Computed values

compound & space group & theory & result & observed \\
\hline
Y2Ti2Co15 & R-3m & r2SCAN meta-GGA & density 7.77 g/cc; signed distance to the hull of all other phases (positive above) 27 meV atom⁻¹; atomisation energy per atom 4.78 eV atom⁻¹; Fermi-level density of states 0.62 per eV per atom & - \\
BaSi2-type SrGe2 & - & r2SCAN meta-GGA & density 4.77 g/cc; signed distance to the hull of all other phases (positive above) 17 meV atom⁻¹; atomisation energy per atom 3.74 eV atom⁻¹ & - \\
Ni3CoSi8 & No. 221 & r2SCAN meta-GGA & density 4.98 g/cc; signed distance to the hull of all other phases (positive above) -18 meV atom⁻¹; atomisation energy per atom 5.06 eV atom⁻¹; Fermi-level density of states 0.14 per eV per atom & - \\
CrB-type NbB & - & r2SCAN meta-GGA & density 7.54 g/cc; atomisation energy per atom 7.16 eV atom⁻¹; Fermi-level density of states 0.233 per eV per atom & density = 7.57 g/cm³ (δ, orthorhombic, theoretical density from lattice) \\